DFT results

formula & theory & current spin polarization [%] & smallest principal plasma frequency [eV] & free-carrier plasma frequency along the direction where it is highest [eV] & resistivity × mean free path (ρλ) [10⁻¹⁶ Ω m²] & ρ × λ (best axis) [10⁻¹⁶ Ω m²] & ρλ along the worst axis [10⁻¹⁶ Ω m²] \\
\hline
L12 NiFe3 & DFT (r2SCAN) & 56 & 7.14 & 7.14 & 6.7 & 6.7 & 6.7 \\